Computed values

elementary step HCOOH* + * → COOH* + H* on Ir(211); harmonic transition-state theory on rev-vdW-DF2 (remark: this method missed its lab check on barriers; the saddle is mainly another motion than the bond's breaking); log₁₀ of the forward rate constant kf (s⁻¹) at 200 °C 11.7; log₁₀ of the forward rate constant kf (s⁻¹) at 300 °C 11.8; log₁₀ of the forward rate constant kf (s⁻¹) at 400 °C 11.9; log10 kb (s⁻¹ per site, unit coverages) at 300 °C 2.6; log10 of the fraction of gas-phase collisions with the surface that lead to reaction at 300 °C 0.0
SbH3 on hydroxylated α-cristobalite SiO2(101) with 4.9 Q3 silanols per nm², 0.61 intact molecules per nm²; r2SCAN+rVV10; Q_Bader(adsorbate), net 0.02 e; E_vac(after adsorption) − E_vac(before adsorption) 0.08 eV
rupture of the Si–N linkage of Si(OH)3–NH2 (a molecular model of silicon nitride) on reaction with the F⁻ ion in water, with 4 extra explicit water molecules and 1 M etchant, via an associative route other than the lowest route identified; DLPNO-CCSD(T)/CBS//B3LYP-D4 plus ωB97M-V/SMD solvation (remark: this method missed its lab check; ωB97M-V's Si-N barriers are far below those from measured etch rates); Gibbs free energy of activation ΔG‡ at 25 °C for the greatest climb from the reactants or any previously reached minimum 51.6 kJ/mol
N_O in amorphous In-Zn oxide (In:Zn = 1:1), site: O, original first shell: 3 Zn at 1.92/1.96/2.04 Å + 1 In at 2.21 Å; hybrid DFT (HSE06) (remark: a learned potential made the glass; not checked against measurements, and a related check on crystals missed; one site in one model); V_O filling energy per ½N2 (charge 0 vacant, -1 occupied, εF at the CBM, negative if energy is released) 1.16 eV; V_O filling energy per ½N2 (charge +2 vacant, -1 occupied, εF at the CBM, negative if energy is released) 2.00 eV
initially clean Cu(111) after adsorption of 9.1 O atoms per nm², 0.66 nm^2 surface supercell; r2SCAN+rVV10 (remark: a rebuilt layer, which a real surface needn't reach); pre-modification mean Bader charge, lifted surface Cu bonded to 2 added O -0.03 e; final mean Bader charge on lifted surface Cu with 2 bonds to added O 0.65 e; avg. d(Cu–Cu) of intact backbonds before modification (lifted surface Cu bound to 2 added O) 2.518 Å; mean interatomic distance r(Cu–Cu) in the intact back bonds once the surface is modified, for a lifted surface Cu with 2 added O attached 2.720 Å
gaseous CH2CHCHCH2, partial pressure 10 Pa in 100 Pa of N2; unimolecular rate theory on r2SCAN-D4//PBE0-D3(BJ) (remark: the same calculation in ωB97M-V missed its lab check on main-group rates; faster routes may be missing); upper-limit log10 k_tot (k_tot in s⁻¹), single-step unimolecular dissociation, all channels, 100 °C -37.1; upper-limit log10 k_tot (k_tot in s⁻¹), single-step unimolecular dissociation, all channels, 200 °C -25.5; upper-limit log10 k_tot (k_tot in s⁻¹), single-step unimolecular dissociation, all channels, 300 °C -18.0; upper-limit log10 k_tot (k_tot in s⁻¹), single-step unimolecular dissociation, all channels, 400 °C -12.7; temperature at which the upper bound on the total single-step unimolecular decomposition rate constant reaches 0.01 s⁻¹ 765 °C
gaseous CF2, name: difluorocarbene; ωB97M-V//ωB97X-D3(BJ); cation relaxation energy (E_relaxed − E_neutral geometry) -0.86 eV
Si0.5Ge0.5(100)(2×1) with one H per dimer atom, after H-to-I exchange of 3.3 H/nm², 1.23 nm^2 surface supercell; r2SCAN+rVV10 (remark: one random arrangement of the alloy); number of back bonds broken in the simulation cell 0.0
InF3(01-12), reaction In* + 3 F* + Hhfac(g) → In vacancy + InF2(hfac)(g) + HF(g) at a top In atom (originally bonded to 6 F), 1.17 nm^2 surface supercell; r2SCAN+rVV10 (remark: this method missed its lab check on which materials etch); overall energy of reaction per atom etched 4.26 eV
oxygen vacancy near the Al2O3/GaN(0001) interface, 1.1 Å into the amorphous Al2O3 from interface 2, the N face, (000-1), of GaN against Al2O3, total charge +1, reaction: H in the O vacancy → the vacancy + H on a nearby anion; HSE06 + transition-state theory with a kT/h prefactor (remark: one path at one site in one model; not checked against measurements); common logarithm of the forward rate coefficient in s⁻¹, with zero-point correction, at 125 °C -13.4; common logarithm of the forward rate coefficient in s⁻¹, with zero-point correction, at 400 °C -2.4; zero-point-corrected log10 of the reverse reaction rate in s⁻¹ at 125 °C 4.3; zero-point-corrected log10 of the reverse reaction rate in s⁻¹ at 400 °C 8.1
clean (0001) surface of ruthenium, reaction Ru(chd)(CO)3 → C9H7O3Ru* + H* (by C-H scission; Ru(chd)(CO)3 = tricarbonyl(1,3-cyclohexadiene)ruthenium) at a full inhibitor layer of acetic acid (bound by AcOH → C2H3O2* + ½ H2; 7.6 per nm²), less one molecule per cell,, 1.57 nm² supercell, gas pressure 10 Pa; transition-state theory on r2SCAN+rVV10 (remark: not checked against measurements; a product has no bond to the surface, and might desorb; assumes that the H is carried off; with estimated vibrations); common logarithm of the net per-site reaction rate in s⁻¹ at 150 °C, competition from other reactions ignored -18.4; common logarithm of the net per-site reaction rate in s⁻¹ at 250 °C, competition from other reactions ignored -15.7; common logarithm of the net per-site reaction rate in s⁻¹ at 350 °C, competition from other reactions ignored -13.7
missing O atom with H added, near the boundary of amorphous Al2O3 on amorphous InGaZnO4, 2.5 Å from interface 2 on the amorphous InGaZnO4 side; HISS (remark: one site in one model; a nearby site is lower; a lower state of another sort isn't counted; the passivant doesn't stay bonded at the defect; not checked against measurements); energy gain on capture of a free H atom (positive if bound) without change of the charge state +1 4.38 eV
intermetallic Al3Li (Pm-3m, #221), chemical (antisite) disorder, chemical long-range order 0.00 on a scale from 0 for random to 1 for ordered, stationary atoms, mean over directions; PBEsol + Kubo-Greenwood (remark: not checked against measurements); electrical resistivity in the T → 0 limit 26.3 uOhm cm
a-Al2O3 (7.2 OH/nm²), reaction O-H* + Mo(PhEt)2 → O-Mo(PhEt)(PhEt·H)* (Mo(PhEt)2 = bis(ethylbenzene)molybdenum) at a full inhibitor layer of acetic acid (bound by AcOH + OH* → C2H3O2* + H2O; 5.4 per nm²), 1.11 nm² supercell, gas pressure 10 Pa; transition-state theory on rev-vdW-DF2//r2SCAN+rVV10 (remark: not checked against measurements; a spectator ligand has slipped on or left its metal; an unconfirmed saddle; one patch of a glass that a learned potential made; the product can fall back, so it assumes a further step that takes 1 s; the reference layer relaxed to a lower form; the slab has a lower form; with estimated vibrations); common logarithm of the net per-site reaction rate in s⁻¹ at 150 °C, competition from other reactions ignored -51.4; common logarithm of the net per-site reaction rate in s⁻¹ at 250 °C, competition from other reactions ignored -43.0; common logarithm of the net per-site reaction rate in s⁻¹ at 350 °C, competition from other reactions ignored -38.7
interstitial O in non-crystalline In-Zn oxide of metal ratio In:Zn = 1:2, at a site where it rests at charge 0 as a peroxide ion, with O bonded to Zn at 1.97 Å, In at 2.09 Å, and O bonded to Zn at 2.06 Å, Zn at 2.12 Å, Zn at 2.18 Å; DFT (r2SCAN) (remark: a learned potential made the glass; not checked against measurements, and a related check on crystals missed; the RPA puts such levels lower in energy; one site in one model); E_CBM - E(0/2-) 0.29 eV
gaseous GaO(OH), name: hydroxooxogallium; CCSD(T)//ωB97X-D3(BJ) (remark: not checked against measurements; spin-contaminated); anion vertical detachment energy 2.45 eV
a-Ta2O5 (4.7 OH/nm²), H2O adsorbed on a full inhibitor layer of butylphosphonic acid (bound by BuPO3H2 + OH* → PC4H10O3* + H2O; 4.7 per nm²), simulation cell cross-section 1.27 nm²; r2SCAN+rVV10 (remark: this method missed its lab check on layers' densities and losses; one patch of a glass that a learned potential made; the reference surface relaxed to a lower form; the slab has a lower form); energy change on adsorption of the intact molecule (negative if bound) -0.64 eV
antipolar orthorhombic (Pbca) Hf0.5Zr0.5O2 with Mg on 3.12% of the cation sites and compensating vacancies on 1.56% of the O sites, clamped to the polar phase's (111) plane at -1% biaxial strain, in its own lowest orientation, one quasi-random Zr16Hf15MgO63 cell; DFT (LDA) (remark: not checked against measurements); shortest pseudocubic lattice parameter 4.960 Å; second-longest pseudocubic lattice parameter 5.010 Å; longest pseudocubic lattice constant 5.173 Å
gas-phase dissociation Se(SiMe3)F → Se(SiMe3) + F; ωB97M-V//ωB97X-D3(BJ) (remark: not checked against measurements); bond dissociation energy at 0 K 3.32 eV
zinc-blende GaAs (F-43m), B on Ga's site; r2SCAN with HSE06 band edges; only stable charge state 0.00 e
loss of Br⁻ from IrOBr4 on gas-phase electron attachment to leave neutral IrOBr3; ωB97M-V//ωB97X-D3(BJ) (remark: not checked against measurements); thermochemical reaction threshold ΔE(0 K) -2.48 eV
gas-phase reaction SI2 → SI + I; r2SCAN-D4//PBE0-D3(BJ) (remark: not checked against measurements; spin-orbit coupling is treated only roughly); bond dissociation enthalpy, ΔH_298 147.3 kJ/mol
missing-atom defect in the (211) surface of a bcc Mo crystal, supercell enlarged to 165 sites, unreconstructed; RPBE (remark: not checked against measurements); formation energy, with the bulk as the reference state 0.73 eV
4H-silicon carbide, Cr_i migration, path: the lowest for long-range travel within one plane, charge 0; DFT (r2SCAN) (remark: a change of spin could lower the barrier; a rival form or path lies close; the supercell may bias an open shell's anisotropy; a doubtful electronic state; not checked against measurements); migration energy Em at ΔV/V0 = -1.5% (hydrostatic) 3.365 eV; migration energy Em at ΔV/V0 = +1.5% (hydrostatic) 2.949 eV; migration energy at -1% strain under uniaxial stress along [100], most favorable orientation 3.099 eV; migration energy at +1% strain under uniaxial stress along [100], most favorable orientation 3.138 eV